PBEsol gives rhombohedral Ca2AgO6I (space group R3) (+1.5% [1-100] uniaxial strain) (remark: without LO-TO splitting) an ω_max(Γ) of 658 cm-1. PBEsol gives tetragonal CoNi2Ge3 (space group P4/mmm) (remark: without LO-TO splitting) an ω_max(Γ) of 199 cm-1.